Simulation summary

Crystal  System  Method  Remark  Common logarithm of the reaction probability per surface collision from the gas phase at 300 °C, layer blocking not included
MoOCl$_{4}$* dissociation to MoCl$_{4}$* + O* on C$_{2}$H$_{5}$/Mo(110) with 3.6 C$_{2}$H$_{5}$ species/nm²  lateral cell area: 1.12 nm²  harmonic transition-state theory on optB88-vdW//rev-vdW-DF2  the same calculation in rev-vdW-DF2 missed its lab check on clean surfaces' barriers; the barrier may be too high, as the path starts above the reactants' lowest state; the layer rearranges into a higher form than its reference, and a lower one may exist; may be too fast, as any rise to the separated fragments isn't counted  0.0